DFT results

NO on O-terminated TiN(111), with a full O layer occupying the next N layer's sites, molecular adsorption, coverage 1.08 nm⁻² by rev-vdW-DF2 (remark: an idealized termination; a bond of the surface opens) → min. d(N–Ti), adsorbate N to surface Ti 1.88 Å